DFT results

[r²SCAN+rVV10//rev-vdW-DF2] reaction TaCp(CO)4* → TaCp(CO)3* + CO* on Al-terminated Al3Ta(110) (remark: this method puts whole depositions too far uphill): surface reaction energy ΔE, each adsorbate in its own cell = -1.11 eV
[transition-state theory on rev-vdW-DF2//r²SCAN+rVV10] (0001)-oriented wurtzite ZnO with a hydroxyl-terminated surface carrying 5.6 bridged OH groups/nm², reaction Hf(NMe2)4 → Hf(NMe2)3* + NMe2* (with further changes of bonds; Hf(NMe2)4 = tetrakis(dimethylamido)hafnium), 10 Pa gas pressure, 1.08 nm² cell (remark: this method missed its lab check on sticking probabilities; crowded by its periodic images; includes a rearrangement of the surface; other bonds change too; the polar slab has an unscreened field; the saddle may be that of another motion; with estimated vibrations): log10 of the net rate per site in s⁻¹ at 150 °C, ignoring competing reactions = 4.1, log10 of the net rate per site in s⁻¹ at 250 °C, ignoring competing reactions = 4.1, log10 of the net rate per site in s⁻¹ at 350 °C, ignoring competing reactions = 4.0, log10 of the net rate per site in s⁻¹ at 450 °C, ignoring competing reactions = 3.6